{"formula": "(-111)-oriented monoclinic HfO2 with a hydroxylated surface holding 2.3 terminal OH, 2.3 bridged OH and 2.3 H2O per square nanometre", "case": "surface O atom (bonded to H and Hf, and to Zr of the adsorbate; 0.1 Å below the adsorbate-free surface's top heavy atom; one of 2 alike) beside the adsorbed product of the step O-H* + ZrCp(NMe2)3 → O-Zr(C5H5)(NMe2)2* + HNMe2, adsorbed at a surface density of 0.76 × 10¹⁴ per cm²", "xc": "r²SCAN on r²SCAN+rVV10 geometries", "remark": "the product may have lower forms", "ground-state q_Bader(O) [e]": -1.34, "Q_Bader of O (final state, incl. core-hole charge) [e]": -0.87, "spread of the O 1s initial-state shifts across like atoms (highest minus lowest) [eV]": 0.30}